First-principles data

compound & symmetry & system & functional & remark & result \\
\hline
one Se atom on free-standing monolayer 1H-WSe2 with two Se vacancies, one in each face and as close as they can be & - & - & r2SCAN+rVV10 & bonds of the sheet break open; only between two bound sites, not for getting free; assumes that the spin changes freely; leaving the opening costs more; changing places with one of the sheet's atoms may be far easier & ΔZPE of the barrier for passing through the sheet, from the landing site 0.00 eV \\
beta-Si3N4 & P63/m & Al–Al defect pair (Al_Si–Al_Si), in its lowest form at each charge & r2SCAN meta-GGA & the pair may not be bound; not checked against measurements & relaxation volume of the defect with charge -2, electron chemical potential at the VBM 9.7 Å3; defect relaxation volume in charge state -2 at EF = E_CBM 5.0 Å3; change in formation energy per unit tensile biaxial strain in the (001) plane for charge state -2 with the Fermi level at the valence band maximum -195 meV/%; rate of change of the formation energy with uniaxial-stress tensile strain along [100], q = -2, Fermi energy at the valence band edge, lowest value over orientations -72 meV/%; strain coefficient of the formation energy (tension positive) for uniaxial loading along [100] with free lateral relaxation, most positive over orientations, charge -2, Fermi level at EV -43 meV/% \\
bare InP(110) & - & reaction NH3 → NH2* + H* (dissociative adsorption), 1.47 nm² cell & r2SCAN+rVV10 & this method missed its lab check on barriers & energy barrier measured from the adsorbed state 2.01 eV; apparent activation energy (TS relative to the separated reactants) 0.74 eV; activation energy of the reverse reaction 0.24 eV \\
isolated Mg atom dissolved in a-SiOC (9% C, no H) & - & mean over cells' lowest sites & PBEsol on r2SCAN geometries & not checked against measurements; the glass is a bond-switching model; a charge between them is left out, as it didn't stay on the guest & (+2/0) charge transition level above the VBM 2.23 eV \\
cubic diamond (C) & - & Pd substitutional, charge -2, spin 1, about C3v symmetry, nucleus: C with 4 C at 1.49 to 1.57 Å, 2.56 Å from the atom with the most spin, mean of 6 alike & HSE06 hybrid DFT & - & ¹³C isotropic hyperfine parameter a_iso -6.15 MHz; axial component b of the carbon-13 hyperfine tensor (A∥ = a + 2b) -0.42 MHz; N↑ − N↓ in the atom's Voronoi cell 0.009 electrons; s-orbital spin population in the atom's PAW sphere -0.002 electrons; l = 1 component of the spin population in the atom's PAW sphere -0.010 electrons \\
a-In–Ga–Zn–O with cation ratio In:Ga:Zn = 1:3:6 & - & Ga atom (bonded to 4 O; 2.72 Å from the defect) at an O vacancy holding one H (charge -1; as H on metal; the missing O was bonded to 2 Ga and 2 Zn; nearest metals Zn at 1.8 Å, Zn at 2.2 Å, Ga at 2.7 Å, Ga at 3.1 Å and Ga at 3.4 Å) & LAK on r2SCAN geometries & such values missed their lab check; a learned potential made the glass; it may ionize in a larger cell; metals trap two of the electrons, and in HSE06 such forms are almost never as stable as charge +1 & C_Q(⁷¹Ga) -31.8 MHz \\
tetragonal SrTiO3 & - & substitutional Cd impurity at the Ti site, net spin 1 μB at charge -1 and 0 μB at charge -2 & HSE06 + one-dimensional multiphonon theory & one charge is never the lowest (negative U); depends on the cell's size; may include a distortion of the host itself; such values missed their lab check badly, and real capture can be far faster & direct MPE electron capture cross section at 300 K (initial charge -1) 1.2e-20 cm²; direct MPE electron capture cross section at 150 K (initial charge -1) 1.2e-21 cm²; direct MPE electron capture cross section at 450 K (initial charge -1) 6.8e-20 cm²; Cn (300 K, direct multiphonon capture, defect charge q = -1 before capture) 1.4e-13 cm³/s; Ea of the electron capture cross section around 300 K, defect initially in charge state -1 0.11 eV \\
bare W(110) slab & - & C atom (in C4H10O2P; bonded to 2 H and 2 C; one of 2 alike) of reacted BuPO3H2 (split into C4H10O2P (on W) and OH (on W)), coverage 0.67 per nm² & r2SCAN ΔSCF on r2SCAN+rVV10 geometries & its lab check passed, but had no case like this; other products may be lower & C 1s core-level binding energy (CLBE, Fermi-level reference, aligned to one measured peak) 284.55 eV \\
4H-SiC & - & Be–Cl defect pair (Be_Si–Cl_C), 4H polytype, charge +1, on the C site with 4 Si at 1.89 Å and the Si site with 4 C at 1.89 to 1.90 Å, atom: Be with 3 C at 1.80 to 1.81 Å and 1 Cl at 2.25 Å, part of the defect & r2SCAN ΔSCF & such values missed their lab check, which had only other elements & Be 1s binding energy minus that of beryllium substituting for silicon in charge state -2 1.83 eV \\
MoNBr3* decomposition to MoNBr2* + Br* over Mo/N-terminated β-Mo2N(001) & - & - & rev-vdW-DF2 & this method missed its lab check & barrier height from the adsorbed reactant to the transition state 0.04 eV \\
O vacancy near the SiO2/strained-Si0.75Ge0.25(110) interface, strain set by Si & - & 5.1 Å into the amorphous SiO2 from interface 1, at a site bonded to 2 Si & HSE06 hybrid DFT & one site in one model; one charge is only metastable; the carrier is trapped on other atoms nearby; its rebonding leaves an atom further out short of a bond; the defect moves or rebonds away from this site; this method missed its lab check; includes rebonding & vertical CTL from q = +1 to q = 0 with respect to the Si0.75Ge0.25 VBM 0.74 eV; reorganization energy in the final charge state, q = +1 → 0 1.98 eV; mass-weighted distortion ΔQ (+1/0) 13.1 amu^½ Å \\
ZrSiO4 & I41/amd & vacancy on the Zr sublattice, net spin 0 μB at charge 0 and 1 μB at charge -1, in a metastable form at charge -1 & HISS & one charge is never the lowest (negative U); this method missed its lab check & (0/-1) charge transition level above the VBM 2.65 eV; (0/-1) charge transition level below the CBM 4.76 eV \\
perovskite-type SrHfO3 in which tin replaces 2 of the hafnium atoms in 8 formula units & - & one quasi-random cell, stress-free, space group P21/m & DD-PBE0 on r2SCAN+rVV10 geometries & not checked against measurements & calculated band gap 6.00 eV \\
Mg/Zr co-substituted wurtzite GaN with cation-site fractions of 8.33% Mg and 8.33% Zr & - & (0001) film at 0% biaxial strain, one quasi-random Ga40Mg4Zr4N48 cell, uniform polarization reversal through the layered hexagonal structure & DFT-LDA & not checked against measurements & energy barrier for polarization reversal 431.5 meV per formula unit; relative energy of the reversed state (initial state = 0, dopants not redistributed) 3.0 meV per formula unit; Ps along c (ΔP/2) 128.1 μC cm⁻² \\
F diffusion along the Rh Σ5(001) twist GB (fcc) & - & - & r2SCAN meta-GGA & this method missed its lab check & Ea along [310], with any defect formation energy included 1.52 eV; Ea along [-130], with any defect formation energy included 1.52 eV; activation energy in the easiest direction minus the bulk value -0.94 eV; segregation-corrected activation energy difference, Qgb + E_seg − Q_bulk (easiest direction) -2.31 eV \\
HfZrO4 & Pc & Al–W defect pair (Al_Zr–W_Hf), polar orthorhombic phase, Hf and Zr in alternate (001) planes, charge -3, spin 1, about C1 symmetry, nucleus: Zr with 7 O at 2.06 to 2.45 Å and 1 W at 2.77 Å, 2.77 Å from the atom with the most spin & DD-PBE0 on HSE06 geometries & not checked against measurements & quadrupolar coupling constant of ⁹¹Zr 32.2 MHz \\
clean Cu2O(111) & - & reaction CuCl(NH3)2* + H* (on O) → Cu vacancy holding 1 H + CuCl(NH3)2(g) at a top Cu atom (originally bonded to 1 O), 1.24 nm² cell & r2SCAN+rVV10 & not checked against measurements; a state may be metastable; another spin state is close in energy; its electronic state is in doubt & etch product desorption energy 3.01 eV \\
clean hexagonal La2O3(0001) & - & C atom (bonded to H, N and C; one of 2 alike) of intact adsorbed pyridine, coverage 0.83 per nm² & HSE06 ΔSCF on r2SCAN+rVV10 geometries & not checked against measurements; a little less sure, as it converged slowly & core-level C 1s binding-energy shift relative to C bonded to H, N and C in gaseous pyridine -0.22 eV \\
SiH3SiH2SiH2* dissociation to SiH3SiH2* and SiH2* on the mixed Ni/Si termination of NiSi(010) (b < a < c setting) & - & - & r2SCAN+rVV10//rev-vdW-DF2 & the same calculation in rev-vdW-DF2 missed its lab check; an adsorbate has partly split; the barrier may be far too high, as the path may not begin at the reactant's lowest pose & barrier height from the adsorbed reactant to the transition state 0.69 eV \\
zero-bias junction of FE Hf0.5Zr0.5O2(001) (Pca2_1) with Ti-terminated TiN(111) on both sides & - & 8 cation planes thick, ordered alloy, rock-salt TiN strained to fit the film, single domain, polarization counted from cubic fluorite, with Si in place of all the outermost cations at its top interface, at the bottom electrode & r2SCAN+rVV10 & this method missed its lab check; an interface reacted; includes any change in the interface's bonding & electron barrier with polarization pointing away from the electrode minus that with it pointing toward the electrode 0.51 eV; effective screening length 0.052 Å \\
bare amorphous HfO2 & - & C atom (in C5H7O2; bonded to 3 H and C; one of 2 alike) of reacted acetylacetone (enol) (split into C5H7O2 (on Hf) and H (on O)), coverage 0.84 per nm² & r2SCAN ΔSCF on r2SCAN+rVV10 geometries & its lab check passed, but had no case like this; one small patch, and a learned potential made the glass; other products may be lower & C 1s binding energy (referenced to the vacuum level of the adsorbate-free surface, calibrated to one measured line) 291.00 eV \\
amorphous SiO2 with 4.1 F/nm² & - & etch step (*O)3SiF + H(g) → (*O)2SiHF + *O• (H• breaking the Si-O back bond, from the Si side), at a site where one Si atom starts bonded to F at 1.56, O at 1.61, O at 1.62, O at 1.63 Å, 1.45 nm² cell & r2SCAN+rVV10 & not checked against measurements; one patch of a glass that a learned potential made; one site of one small amorphous model; the surface is metastable, as it has a lower form & reactant adsorption energy before reaction (negative means binding) -0.11 eV; energy of reaction, separated reactants to product 0.98 eV \\
RuSi & Pm-3m & Ir migration by the interstitial mechanism & r2SCAN meta-GGA & - & Q_Bader(Ir), lowest-energy state -1.50 e; local magnetic moment on Ir in the most stable configuration 0 Bohr magnetons; ground-state relaxation volume 29.1 Å3; nearest iridium-silicon separation in the lowest-energy state 2.39 Å; nearest iridium-ruthenium separation in the lowest-energy state 2.53 Å \\
adsorbate-free Al(111) surface & - & ordered monolayer of the carboxylic acid C19H38O2 (R-COOH → RCOO* + ½ H2, R = octadecyl), 3.63 molecules per nm², 1 per cell & rev-vdW-DF2 & not checked against measurements; a thicker slab binds a little more weakly & grafting energy per molecule from the vapour onto the ungrafted surface (favourable when negative) -3.19 eV; ΔE_rxn per unit area (vs uncoated surface + gas, negative if exothermic) -11.6 eV/nm² \\